compound  space group  system  functional  remark  result
bcc Mo(110) / P-3m1 Pt2Al3(11-20) junction  -  lower crystal first, 11:2 ratio of surface cells, max. strain 0.6%, 9° between close-packed directions of adjacent crystals  LAK + Landauer transport  the same calculation in r2SCAN missed its lab check on sharp joins of pure metals; an idealized interface  ASR (area-specific resistance) 2.41 fΩ m²; mean electron reflection probability for incidence from the lower Mo 77.2 %; averaged electron reflection probability from the overlying Pt2Al3 side 46.1 %; ballistic Landauer conductance per unit area 0.2556 ×10¹⁵ S/m²
diffusion of the interstitial N in bulk θ-CuAl2  -  -  PBEsol  not checked against measurements  migration energy 1.55 eV
AlN(0001) surface terminated by NH2 on three quarters of the top Al and by NH3 on the remaining quarter  -  HfI4 adsorbed, 1.00 nm² of surface per supercell  r2SCAN+rVV10  the polar slab has an unscreened field  change in surface dipole moment per simulation cell upon adsorption (positive when its positive end faces outward) -1.59 e Å; vibrational zero-point term in the adsorption energy 0.08 eV; harmonic adsorption entropy at 250 °C and 1 bar -224 J/(mol K)
amorphous Si3N4 surface with 4.3 NH2 nm⁻² and 4.3 NH nm⁻²  -  reaction N-H* + Ru(EtCp)(dmpd) → N-Ru(EtCp)* + Hdmpd (Ru(EtCp)(dmpd) = (2,4-dimethylpentadienyl)(ethylcyclopentadienyl)ruthenium), 1.16 nm² slab cell, gas phase at 10 Pa  transition-state theory on optB88-vdW//r2SCAN+rVV10  not checked against measurements; its edge-sharing tetrahedra may be unusually reactive; one patch of a glass that a learned potential made; the slab has a lower form  −kB d ln k_des/d(1/T) of the gaseous product at 250 °C 1.74 eV; 250 °C desorption rate constant of the gaseous product, as log10(k/s⁻¹) 3.3
wurtzite GaN  -  (0001) film at +1% biaxial strain, single domain  PBEsol  not checked against measurements  clamped-film piezoelectric coefficient d33,f along the film normal 2.37 pm/V
an isolated pair of neutral Br and Kr atoms  -  lowest electronic state found, head-on collision, by centre-of-mass energy  scalar-relativistic ωB97M-V  not checked against measurements  minimum approach distance at an energy of 1 eV 2.409 angstrom; minimum approach distance at an energy of 3 eV 2.128 angstrom; minimum approach distance at an energy of 10 eV 1.792 angstrom; minimum approach distance at an energy of 30 eV 1.464 angstrom; minimum approach distance at an energy of 100 eV 1.139 angstrom; minimum approach distance at an energy of 300 eV 0.860 angstrom
ZnS  F-43m  Co on Zn's site at the intrinsic stacking fault on (111), charge 0  r2SCAN  -  local magnetic moment on Co in the site adjacent to the fault plane 2.47 Bohr magnetons; local magnetic moment on Co in the bulk-like region away from the fault 2.46 Bohr magnetons
Y-doped, O-deficient Pca2_1 ZrO2 with Y on 6.25% of cation sites and O vacancies on 1.56% (charge-compensating) plus 1.56% (uncompensated) of the O sites  -  stress-free boundary conditions, one quasirandom Zr30Y2O62 simulation cell, whole-cell polarization switching that swaps polar and spacer layers  r2SCAN+rVV10  -  volume per cation at the transition state 34.17 Å³; theoretical energy band gap (at the transition state) 1.29 eV
wurtzite ZnO  P63mc  C on O's site, charge 0, spin 1, about C1 symmetry  DD-PBE0 on HSE06 geometries  -  spin population summed over all C atoms 1.27 electrons; spin population summed over all O atoms 0.34 electrons; spin population summed over all Zn atoms 0.39 electrons
P21/c Hf0.5Zr0.5O2 with 18.8% of the cations replaced by La, charge-balanced by O vacancies at 4.69% site concentration  -  0 GPa, Hf13Zr13La6O61 quasirandom supercell, single configuration  HSE06 on r2SCAN+rVV10 geometries  not checked against measurements; the polar phase is strongly distorted  offset of the highest occupied level from that of the polar Pca2_1 phase, aligned at the anions 0.01 eV; conduction band minimum relative to that of the polar Pca21 phase (aligned at the anions) 0.01 eV
a shorted capacitor of wurtzite Zn0.67Mg0.33O (0001) between N-ended TaN(111) electrodes  -  8 cation planes thick, ordered alloy with zigzag chains of the rarer cation, rock-salt TaN strained to fit the film, abrupt single-domain model, at the interface that the polarization points away from  r2SCAN+rVV10  not checked against measurements; an electrode reconstructed  area-normalised count of contacts from film magnesium to electrode tantalum 3.7 per nm²; d_min(Mg_film–Ta_electrode) 2.96 angstrom; avg. contact length, film Mg to electrode Ta 2.96 angstrom
α-cristobalite SiO2(101) surface with 4.9 single silanol groups per nm²  -  C atom (in C9H17N2O3Zr; bonded to 2 H, N and O) of the adsorbed product of the step O-Zr(C5H5)(NMe2)2* + O3 → O-Zr(C5H5)(NMe2)(NMeCH2-OOOH)* (earlier: ZrCp(NMe2)3 binds at O-H and loses NMe2 as HNMe2), coverage 0.61 × 10¹⁴ cm⁻²  PBEsol ΔSCF on r2SCAN+rVV10 geometries  not checked against measurements; the product may have lower forms  C 1s BE shift vs. C bonded to 3 H and N in ZrCp(NMe2)3(g) 1.67 eV
reduced-density amorphous InGaZnO4 (ρ = 5.24 g cm⁻³)  -  O atom (bonded to 2 In and 2 Zn; 3.63 Å from the defect) at interstitial H (charge -1; as a hydroxyl; nearest metals Ga at 2.5 Å, In at 2.6 Å, In at 2.8 Å, In at 2.8 Å and In at 3.1 Å)  HSE06 on r2SCAN geometries  such values missed their lab check; a learned potential made the glass; metals trap two of the electrons, and in HSE06 such forms are almost never as stable as charge +1  ¹⁷O quadrupolar coupling constant C_Q -2.18 MHz
bare C54-TiSi2(001)  -  C atom (bonded to 2 F and C) of intact adsorbed hexafluorobutadiene, coverage 0.64 per nm²  RPBE ΔSCF on r2SCAN+rVV10 geometries  its lab check passed, but had no case like this; the thin slab distorts; the surface is metastable, as it has a lower form; at best metastable, as a reacted form is lower  C 1s XPS peak position on a Fermi-referenced binding-energy scale calibrated with one measured line 288.88 eV
a-SiOCN containing 11 at.% H (Si40O40N18C10H14 cell)  -  reaction Si-N + NH3 → Si-NH2 + H-N of one molecule with one Si-N bond, at one 1.77 Å bond picked as typical, with the attacked Si bonded to 1 O and 3 N, and the leaving N to 3 Si at angles of 119° and 122° to the bond, in the product  r2SCAN+rVV10  the glass is a bond-switching model  r(Si_attacked–N_leaving) 2.71 angstrom; Si(attacked)–N(molecule) distance 1.72 angstrom; N(molecule)–H(transferred) distance 3.32 angstrom; distance between the leaving N and the transferred H 1.02 angstrom
Ni2Al3  P-3m1  H interstitial migration, over-barrier hopping only, along the fastest axis, only slightly anisotropic  RPBE + harmonic transition-state theory on rescaled r2SCAN geometries and vibrations  not checked against measurements  base-10 logarithm of the diffusivity D (m²/s) at 100 °C -13.6; base-10 logarithm of the diffusivity D (m²/s) at 400 °C -10.2; base-10 logarithm of the diffusivity D (m²/s) at 800 °C -8.6; effective activation energy of diffusivity, −kB d(ln D)/d(1/T), at 400 °C 0.56 eV; common logarithm of the diffusion frequency factor D₀ in m²/s at 400 °C -6.0